Relaxed structures from a DFT study of O2 adsorbed on 4H-SiC(000-1), with one H on each top C atom

They can include metastable forms and reference structures, such as a clean host or a free molecule. Learned potentials proposed many of the starting structures, and made any amorphous part.

A slab (C48H24O2Si48, net moment 2 μB), relaxed in r2SCAN+rVV10 with the first 36 atoms held:
122
Lattice="10.6518 0 0 -5.3259 9.2248 0 0 0 28" pbc="T T F"
H 0 0 5
H 5.326 0 5
H 2.663 1.537 5
H 7.989 1.537 5
H 0 3.075 5
H 5.326 3.075 5
H -2.663 4.612 5
H 2.663 4.612 5
H 0 6.15 5
H 5.326 6.15 5
H -2.663 7.687 5
H 2.663 7.687 5
Si 0 0 6.491
Si 5.326 0 6.491
Si 2.663 1.537 6.491
Si 7.989 1.537 6.491
Si 0 3.075 6.491
Si 5.326 3.075 6.491
Si -2.663 4.612 6.491
Si 2.663 4.612 6.491
Si 0 6.15 6.491
Si 5.326 6.15 6.491
Si -2.663 7.687 6.491
Si 2.663 7.687 6.491
C 3.551 0 7.114
C 8.877 0 7.114
C 0.888 1.537 7.114
C 6.213 1.537 7.114
C -1.775 3.075 7.114
C 3.551 3.075 7.114
C 0.888 4.612 7.114
C 6.213 4.612 7.114
C -1.775 6.15 7.114
C 3.551 6.15 7.114
C -4.438 7.687 7.114
C 0.888 7.687 7.114
Si 3.551 0 9.005
Si 8.877 0 9.005
Si 0.888 1.537 9.005
Si 6.214 1.537 9.005
Si -1.775 3.075 9.005
Si 3.551 3.075 9.005
Si 0.888 4.612 9.005
Si 6.214 4.612 9.005
Si -1.775 6.15 9.005
Si 3.551 6.15 9.005
Si -4.438 7.687 9.005
Si 0.888 7.687 9.005
C 0 0 9.639
C 5.326 0 9.639
C 2.663 1.537 9.639
C 7.989 1.537 9.639
C 0 3.075 9.639
C 5.326 3.075 9.639
C -2.663 4.612 9.639
C 2.663 4.612 9.639
C 0 6.15 9.639
C 5.326 6.15 9.64
C -2.663 7.687 9.639
C 2.663 7.687 9.639
Si 0 0 11.522
Si 5.326 0 11.523
Si 2.663 1.538 11.522
Si 7.989 1.537 11.522
Si 0 3.075 11.523
Si 5.326 3.075 11.522
Si -2.663 4.612 11.523
Si 2.663 4.612 11.523
Si 0 6.15 11.523
Si 5.326 6.15 11.523
Si -2.663 7.687 11.523
Si 2.663 7.687 11.523
C 1.775 0 12.152
C 7.101 0 12.153
C -0.888 1.537 12.153
C 4.438 1.537 12.153
C 1.776 3.075 12.153
C 7.101 3.074 12.152
C -0.887 4.612 12.153
C 4.439 4.612 12.153
C -3.55 6.15 12.154
C 1.775 6.15 12.153
C -0.887 7.687 12.153
C 4.439 7.687 12.153
Si 1.775 0 14.042
Si 7.101 0 14.044
Si -0.888 1.537 14.044
Si 4.438 1.537 14.044
Si 1.775 3.075 14.044
Si 7.101 3.074 14.042
Si -0.887 4.612 14.043
Si 4.438 4.612 14.044
Si -3.551 6.15 14.046
Si 1.775 6.15 14.044
Si -0.887 7.687 14.043
Si 4.438 7.687 14.044
C 0 0 14.64
C 5.326 0 14.641
C 2.663 1.537 14.64
C 7.989 1.537 14.64
C 0 3.075 14.64
C 5.326 3.075 14.64
C -2.663 4.611 14.639
C 2.663 4.612 14.641
C 0 6.15 14.64
C 5.326 6.15 14.642
C -2.663 7.689 14.639
C 2.663 7.687 14.641
H 0.002 0 15.742
H 5.326 -0.001 15.742
H 2.662 1.536 15.741
H 7.988 1.538 15.741
H 0 3.075 15.742
H 5.328 3.075 15.742
H 2.663 4.612 15.742
H 7.989 4.602 15.739
H -0.001 6.15 15.742
H 5.326 6.149 15.743
H -2.663 7.698 15.739
H 2.663 7.687 15.742
O -3.215 6.152 17.987
O -2.01 6.162 18.015

A slab (C48H24O2Si48, net moment 2 μB), relaxed in r2SCAN+rVV10 with the first 36 atoms held:
122
Lattice="10.6518 0 0 -5.3259 9.2248 0 0 0 28" pbc="T T F"
H 0 0 5
H 5.326 0 5
H 2.663 1.537 5
H 7.989 1.537 5
H 0 3.075 5
H 5.326 3.075 5
H -2.663 4.612 5
H 2.663 4.612 5
H 0 6.15 5
H 5.326 6.15 5
H -2.663 7.687 5
H 2.663 7.687 5
Si 0 0 6.491
Si 5.326 0 6.491
Si 2.663 1.537 6.491
Si 7.989 1.537 6.491
Si 0 3.075 6.491
Si 5.326 3.075 6.491
Si -2.663 4.612 6.491
Si 2.663 4.612 6.491
Si 0 6.15 6.491
Si 5.326 6.15 6.491
Si -2.663 7.687 6.491
Si 2.663 7.687 6.491
C 3.551 0 7.114
C 8.877 0 7.114
C 0.888 1.537 7.114
C 6.213 1.537 7.114
C -1.775 3.075 7.114
C 3.551 3.075 7.114
C 0.888 4.612 7.114
C 6.213 4.612 7.114
C -1.775 6.15 7.114
C 3.551 6.15 7.114
C -4.438 7.687 7.114
C 0.888 7.687 7.114
Si 3.551 0 9.005
Si 8.877 0 9.005
Si 0.888 1.537 9.005
Si 6.214 1.537 9.005
Si -1.775 3.075 9.005
Si 3.551 3.075 9.005
Si 0.888 4.612 9.005
Si 6.214 4.612 9.005
Si -1.775 6.15 9.005
Si 3.551 6.15 9.005
Si -4.438 7.687 9.005
Si 0.888 7.687 9.005
C 0 0 9.639
C 5.326 0 9.639
C 2.663 1.537 9.639
C 7.989 1.537 9.639
C 0 3.075 9.639
C 5.326 3.075 9.64
C -2.663 4.612 9.639
C 2.663 4.612 9.639
C 0 6.15 9.639
C 5.326 6.15 9.639
C -2.663 7.687 9.639
C 2.663 7.687 9.639
Si 0 0 11.523
Si 5.326 0 11.522
Si 2.663 1.537 11.523
Si 7.989 1.537 11.523
Si 0 3.075 11.523
Si 5.326 3.075 11.523
Si -2.663 4.612 11.523
Si 2.663 4.612 11.523
Si 0 6.15 11.523
Si 5.326 6.15 11.522
Si -2.663 7.687 11.522
Si 2.663 7.687 11.522
C 1.775 0 12.153
C 7.101 -0.001 12.152
C -0.887 1.537 12.153
C 4.439 1.537 12.153
C 1.775 3.075 12.153
C 7.102 3.075 12.154
C -0.887 4.612 12.153
C 4.439 4.612 12.153
C 1.775 6.15 12.153
C -3.551 6.15 12.152
C -0.888 7.687 12.153
C 4.438 7.687 12.153
Si 1.775 0 14.044
Si 7.101 -0.001 14.042
Si -0.887 1.537 14.044
Si 4.439 1.537 14.044
Si 1.775 3.075 14.044
Si 7.101 3.075 14.046
Si -0.887 4.612 14.044
Si 4.439 4.612 14.044
Si 1.775 6.149 14.044
Si -3.551 6.15 14.042
Si -0.888 7.687 14.044
Si 4.438 7.687 14.044
C 0 0 14.641
C 5.326 0 14.64
C 2.663 1.537 14.641
C 7.989 1.536 14.639
C 0 3.075 14.641
C 5.326 3.075 14.642
C -2.663 4.614 14.639
C 2.663 4.612 14.641
C 0 6.149 14.641
C 5.326 6.15 14.64
C -2.663 7.687 14.64
C 2.663 7.687 14.64
H 0 0 15.742
H 5.328 0 15.742
H 2.663 1.538 15.742
H 7.988 1.527 15.739
H -0.001 3.075 15.742
H 5.326 3.075 15.743
H -2.664 4.622 15.739
H 2.663 4.612 15.742
H 0 6.149 15.742
H 5.328 6.149 15.742
H -2.664 7.686 15.741
H 2.662 7.688 15.741
O 7.56 3.069 17.99
O 8.766 3.068 18.019

A slab (C48H24O2Si48), relaxed in r2SCAN+rVV10 with the first 36 atoms held:
122
Lattice="10.6518 0 0 -5.3259 9.2248 0 0 0 28" pbc="T T F"
H 0 0 5
H 5.326 0 5
H 2.663 1.537 5
H 7.989 1.537 5
H 0 3.075 5
H 5.326 3.075 5
H -2.663 4.612 5
H 2.663 4.612 5
H 0 6.15 5
H 5.326 6.15 5
H -2.663 7.687 5
H 2.663 7.687 5
Si 0 0 6.491
Si 5.326 0 6.491
Si 2.663 1.537 6.491
Si 7.989 1.537 6.491
Si 0 3.075 6.491
Si 5.326 3.075 6.491
Si -2.663 4.612 6.491
Si 2.663 4.612 6.491
Si 0 6.15 6.491
Si 5.326 6.15 6.491
Si -2.663 7.687 6.491
Si 2.663 7.687 6.491
C 3.551 0 7.114
C 8.877 0 7.114
C 0.888 1.537 7.114
C 6.213 1.537 7.114
C -1.775 3.075 7.114
C 3.551 3.075 7.114
C 0.888 4.612 7.114
C 6.213 4.612 7.114
C -1.775 6.15 7.114
C 3.551 6.15 7.114
C -4.438 7.687 7.114
C 0.888 7.687 7.114
Si 3.551 0 9.005
Si 8.877 0 9.005
Si 0.888 1.536 9.004
Si 6.214 1.537 9.005
Si -1.776 3.074 9.005
Si 3.551 3.074 9.005
Si 0.889 4.612 9.005
Si 6.213 4.612 9.005
Si -1.776 6.15 9.005
Si 3.551 6.15 9.005
Si -4.438 7.687 9.005
Si 0.888 7.687 9.004
C 0 0 9.64
C 5.326 -0.001 9.639
C 2.663 1.537 9.639
C 7.989 1.538 9.641
C 0 3.074 9.638
C 5.327 3.074 9.64
C -2.664 4.612 9.639
C 2.663 4.612 9.639
C 0 6.149 9.638
C 5.327 6.15 9.64
C -2.663 7.687 9.64
C 2.663 7.687 9.639
Si 5.326 -0.001 11.523
Si 2.663 1.536 11.522
Si 7.99 1.537 11.525
Si 0.002 3.07 11.52
Si 5.325 3.075 11.525
Si 2.664 4.612 11.522
Si 7.986 4.612 11.521
Si 5.325 6.149 11.523
Si 0.002 6.154 11.52
Si -2.662 7.688 11.524
Si 2.664 7.688 11.523
Si -5.325 9.224 11.524
C -0.89 4.612 12.143
C 7.102 0 12.155
C -0.887 1.537 12.155
C 4.438 1.536 12.151
C 1.776 3.074 12.152
C 7.104 3.077 12.159
C 4.438 4.612 12.151
C -3.549 6.147 12.155
C 1.776 6.149 12.152
C -0.887 7.687 12.154
C 4.438 7.687 12.152
C -3.55 9.224 12.155
Si 1.776 0 14.048
Si -0.886 1.537 14.047
Si 4.437 1.535 14.041
Si 1.779 3.074 14.044
Si -0.861 4.612 14.02
Si 4.443 4.612 14.044
Si 1.779 6.149 14.044
Si -3.554 6.169 14.046
Si -0.888 7.685 14.046
Si 4.439 7.687 14.044
Si 1.775 9.221 14.048
Si 7.098 3.056 14.053
C 0 0 14.641
C 2.663 1.538 14.64
C 0.002 3.075 14.636
C 5.321 3.069 14.634
C 2.666 4.612 14.639
C 0.003 6.148 14.636
C 5.324 6.152 14.637
C -2.66 7.692 14.648
C 2.664 7.685 14.641
C 0 9.223 14.64
C 7.992 1.53 14.65
C -2.656 4.614 14.669
H 5.322 0 15.741
H 2.666 1.539 15.741
H -0.007 3.092 15.736
H 5.327 3.084 15.732
H 2.667 4.612 15.74
H -0.011 6.132 15.735
H 5.338 6.142 15.736
H -2.661 7.678 15.748
H 2.666 7.682 15.742
H 5.325 9.221 15.742
H 7.996 1.528 15.751
O -2.376 4.638 16.074
O 6.996 4.624 16.873
H 7.276 4.004 17.558

A slab (C48H24O2Si48, net moment 2 μB), relaxed in r2SCAN+rVV10 with the first 36 atoms held:
122
Lattice="10.6518 0 0 -5.3259 9.2248 0 0 0 28" pbc="T T F"
H 0 0 5
H 5.326 0 5
H 2.663 1.537 5
H 7.989 1.537 5
H 0 3.075 5
H 5.326 3.075 5
H -2.663 4.612 5
H 2.663 4.612 5
H 0 6.15 5
H 5.326 6.15 5
H -2.663 7.687 5
H 2.663 7.687 5
Si 0 0 6.491
Si 5.326 0 6.491
Si 2.663 1.537 6.491
Si 7.989 1.537 6.491
Si 0 3.075 6.491
Si 5.326 3.075 6.491
Si -2.663 4.612 6.491
Si 2.663 4.612 6.491
Si 0 6.15 6.491
Si 5.326 6.15 6.491
Si -2.663 7.687 6.491
Si 2.663 7.687 6.491
C 3.551 0 7.114
C 8.877 0 7.114
C 0.888 1.537 7.114
C 6.213 1.537 7.114
C -1.775 3.075 7.114
C 3.551 3.075 7.114
C 0.888 4.612 7.114
C 6.213 4.612 7.114
C -1.775 6.15 7.114
C 3.551 6.15 7.114
C -4.438 7.687 7.114
C 0.888 7.687 7.114
Si 3.551 0 9.005
Si 8.877 0 9.005
Si 0.888 1.537 9.005
Si 6.214 1.537 9.005
Si -1.775 3.075 9.005
Si 3.551 3.075 9.005
Si 0.888 4.612 9.005
Si 6.214 4.612 9.005
Si -1.775 6.15 9.005
Si 3.551 6.15 9.005
Si -4.438 7.687 9.005
Si 0.888 7.687 9.005
C 0 0 9.64
C 5.326 0 9.639
C 2.663 1.537 9.639
C 7.989 1.537 9.639
C 0 3.075 9.639
C 5.326 3.075 9.639
C -2.663 4.612 9.639
C 2.663 4.612 9.639
C 0 6.15 9.639
C 5.326 6.15 9.639
C -2.663 7.687 9.639
C 2.663 7.687 9.639
Si 0 0 11.523
Si 5.326 0 11.523
Si 2.663 1.537 11.523
Si 7.989 1.537 11.523
Si 0 3.075 11.522
Si 5.326 3.075 11.523
Si -2.663 4.612 11.522
Si 2.663 4.612 11.522
Si 0 6.15 11.523
Si 5.326 6.15 11.522
Si -2.663 7.687 11.523
Si 2.663 7.687 11.523
C 1.776 0 12.154
C 7.101 0 12.153
C -0.887 1.537 12.153
C 4.439 1.537 12.153
C 1.775 3.075 12.152
C 7.101 3.075 12.153
C -0.888 4.612 12.153
C 4.438 4.612 12.153
C -3.551 6.149 12.152
C 1.775 6.15 12.153
C -0.887 7.687 12.153
C 4.439 7.687 12.153
Si 1.775 0 14.045
Si 7.101 0 14.044
Si -0.887 1.537 14.044
Si 4.439 1.537 14.044
Si 1.775 3.075 14.042
Si 7.101 3.075 14.044
Si -0.888 4.612 14.044
Si 4.438 4.612 14.044
Si -3.551 6.149 14.042
Si 1.776 6.15 14.044
Si -0.887 7.687 14.044
Si 4.439 7.687 14.044
C 0 0 14.642
C 5.326 0 14.64
C 2.663 1.539 14.639
C 7.989 1.537 14.641
C 0 3.075 14.64
C 5.326 3.075 14.641
C -2.663 4.612 14.64
C 2.663 4.612 14.64
C 0 6.15 14.641
C 5.326 6.149 14.64
C -2.663 7.686 14.639
C 2.663 7.687 14.641
H 0.001 0 15.743
H 5.326 0 15.741
H 2.661 1.547 15.739
H 7.989 1.537 15.742
H 0.002 3.075 15.741
H 5.326 3.074 15.742
H -2.664 4.613 15.741
H 2.662 4.611 15.741
H 5.328 6.15 15.741
H 0 6.15 15.742
H -2.665 7.677 15.739
H 2.663 7.687 15.742
O 3.505 0.089 17.996
O -3.019 9.178 18.004

A slab (C48H24O2Si48), relaxed in r2SCAN+rVV10 with the first 36 atoms held:
122
Lattice="10.6518 0 0 -5.3259 9.2248 0 0 0 28" pbc="T T F"
H 0 0 5
H 5.326 0 5
H 2.663 1.537 5
H 7.989 1.537 5
H 0 3.075 5
H 5.326 3.075 5
H -2.663 4.612 5
H 2.663 4.612 5
H 0 6.15 5
H 5.326 6.15 5
H -2.663 7.687 5
H 2.663 7.687 5
Si 0 0 6.491
Si 5.326 0 6.491
Si 2.663 1.537 6.491
Si 7.989 1.537 6.491
Si 0 3.075 6.491
Si 5.326 3.075 6.491
Si -2.663 4.612 6.491
Si 2.663 4.612 6.491
Si 0 6.15 6.491
Si 5.326 6.15 6.491
Si -2.663 7.687 6.491
Si 2.663 7.687 6.491
C 3.551 0 7.114
C 8.877 0 7.114
C 0.888 1.537 7.114
C 6.213 1.537 7.114
C -1.775 3.075 7.114
C 3.551 3.075 7.114
C 0.888 4.612 7.114
C 6.213 4.612 7.114
C -1.775 6.15 7.114
C 3.551 6.15 7.114
C -4.438 7.687 7.114
C 0.888 7.687 7.114
Si 3.551 0 9.005
Si 8.877 -0.001 9.005
Si 0.888 1.536 9.004
Si 6.213 1.537 9.005
Si -1.776 3.074 9.005
Si 3.551 3.075 9.005
Si 0.888 4.612 9.005
Si 6.213 4.612 9.004
Si 3.551 6.15 9.005
Si -1.775 6.15 9.005
Si -4.438 7.687 9.006
Si 0.888 7.688 9.005
C 0.001 0 9.639
C 2.662 1.537 9.639
C 7.989 1.537 9.638
C 0 3.075 9.638
C 5.326 3.075 9.639
C -2.663 4.612 9.638
C 2.663 4.612 9.64
C 5.326 6.149 9.64
C 0.001 6.15 9.639
C -2.662 7.687 9.641
C 2.663 7.686 9.639
C -0.001 9.224 9.64
Si 5.327 0 11.525
Si 2.663 1.537 11.523
Si 7.989 1.536 11.522
Si 0.003 3.071 11.52
Si 5.325 3.075 11.522
Si 2.663 4.611 11.524
Si 7.985 4.613 11.52
Si 5.325 6.149 11.524
Si 0.002 6.152 11.521
Si -2.663 7.686 11.525
Si 2.664 7.688 11.523
Si -5.325 9.224 11.523
C -0.886 4.614 12.143
C 7.102 0 12.151
C -0.888 1.537 12.152
C 4.438 1.538 12.151
C 1.776 3.074 12.153
C 7.101 3.074 12.152
C 4.438 4.612 12.155
C -3.551 6.149 12.155
C 1.773 6.149 12.155
C -0.886 7.684 12.16
C 4.439 7.687 12.152
C -3.55 9.224 12.155
Si 1.773 0.001 14.048
Si 4.437 1.539 14.041
Si 9.762 1.534 14.044
Si 1.774 3.075 14.046
Si 7.1 3.072 14.044
Si -0.901 4.588 14.02
Si 4.439 4.611 14.048
Si 1.795 6.143 14.046
Si 7.101 6.148 14.047
Si 4.438 7.687 14.044
Si 1.774 9.221 14.043
Si -0.901 7.699 14.053
C 5.324 0.006 14.634
C 10.65 0 14.641
C 2.662 1.538 14.64
C 7.987 1.535 14.639
C -0.002 3.073 14.636
C 5.327 3.074 14.64
C 2.666 4.607 14.648
C 7.989 4.61 14.636
C 5.326 6.149 14.641
C 2.666 7.687 14.637
C -0.002 6.142 14.669
C -2.671 7.688 14.651
H 10.647 -0.001 15.742
H 2.666 1.541 15.741
H 7.987 1.533 15.74
H -0.009 3.093 15.735
H 5.327 3.071 15.741
H -2.643 4.609 15.736
H 2.655 4.615 15.748
H 5.323 6.152 15.742
H 2.651 7.681 15.736
H 0.009 9.218 15.732
H -2.674 7.686 15.751
O -0.119 5.886 16.074
O 0.505 7.002 16.874
H -0.178 7.076 17.552

A slab (C48H24O2Si48), relaxed in r2SCAN+rVV10 with the first 36 atoms held:
122
Lattice="10.6518 0 0 -5.3259 9.2248 0 0 0 28" pbc="T T F"
H 0 0 5
H 5.326 0 5
H 2.663 1.537 5
H 7.989 1.537 5
H 0 3.075 5
H 5.326 3.075 5
H -2.663 4.612 5
H 2.663 4.612 5
H 0 6.15 5
H 5.326 6.15 5
H -2.663 7.687 5
H 2.663 7.687 5
Si 0 0 6.491
Si 5.326 0 6.491
Si 2.663 1.537 6.491
Si 7.989 1.537 6.491
Si 0 3.075 6.491
Si 5.326 3.075 6.491
Si -2.663 4.612 6.491
Si 2.663 4.612 6.491
Si 0 6.15 6.491
Si 5.326 6.15 6.491
Si -2.663 7.687 6.491
Si 2.663 7.687 6.491
C 3.551 0 7.114
C 8.877 0 7.114
C 0.888 1.537 7.114
C 6.213 1.537 7.114
C -1.775 3.075 7.114
C 3.551 3.075 7.114
C 0.888 4.612 7.114
C 6.213 4.612 7.114
C -1.775 6.15 7.114
C 3.551 6.15 7.114
C -4.438 7.687 7.114
C 0.888 7.687 7.114
Si 3.551 0 9.005
Si 8.877 -0.001 9.005
Si 0.889 1.536 9.004
Si 6.214 1.537 9.005
Si -1.775 3.074 9.005
Si 3.551 3.074 9.005
Si 0.889 4.612 9.005
Si 6.213 4.612 9.004
Si 3.552 6.149 9.005
Si -1.775 6.15 9.005
Si -4.438 7.687 9.005
Si 0.889 7.688 9.005
C 0.001 -0.001 9.639
C 2.663 1.537 9.639
C 7.989 1.537 9.638
C 0.001 3.074 9.638
C 5.326 3.075 9.639
C -2.663 4.612 9.638
C 2.664 4.612 9.64
C 5.327 6.149 9.64
C 0.001 6.15 9.639
C -2.662 7.687 9.641
C 2.664 7.686 9.64
C 0 9.224 9.64
Si 5.328 0 11.525
Si 2.664 1.536 11.523
Si 7.989 1.536 11.522
Si 0.004 3.071 11.52
Si 5.326 3.075 11.523
Si 2.664 4.61 11.524
Si 7.985 4.613 11.52
Si 5.326 6.149 11.524
Si 0.002 6.152 11.521
Si -2.663 7.686 11.525
Si 2.664 7.688 11.523
Si -5.325 9.223 11.523
C -0.885 4.614 12.144
C 7.103 0 12.151
C -0.887 1.536 12.152
C 4.439 1.538 12.151
C 1.776 3.074 12.154
C 7.102 3.074 12.152
C 4.439 4.612 12.155
C -3.55 6.149 12.155
C 1.774 6.149 12.155
C -0.886 7.684 12.159
C 4.44 7.686 12.152
C -3.549 9.223 12.155
Si 1.774 0.001 14.048
Si 4.439 1.539 14.042
Si 9.763 1.534 14.044
Si 1.775 3.075 14.047
Si 7.101 3.071 14.044
Si -0.899 4.588 14.021
Si 4.44 4.611 14.049
Si -3.55 6.148 14.047
Si 1.796 6.142 14.047
Si 4.439 7.686 14.043
Si 1.775 9.22 14.043
Si -0.9 7.699 14.052
C -0.001 -0.001 14.641
C 5.325 0.006 14.635
C 2.663 1.537 14.641
C 7.989 1.534 14.639
C -0.001 3.072 14.636
C 5.328 3.074 14.64
C -2.662 4.609 14.636
C 2.667 4.606 14.648
C 5.327 6.149 14.641
C 2.667 7.687 14.636
C -0.001 6.142 14.669
C -2.669 7.687 14.65
H 2.667 1.54 15.742
H 7.988 1.532 15.74
H -0.008 3.092 15.735
H 5.328 3.07 15.741
H -2.642 4.609 15.736
H 2.656 4.614 15.748
H 5.324 6.152 15.742
H 2.651 7.68 15.734
H 0.009 9.216 15.733
H 5.321 9.224 15.742
H -2.671 7.685 15.751
O -0.124 5.89 16.073
O 0.532 6.993 16.87
H -0.112 7.032 17.589
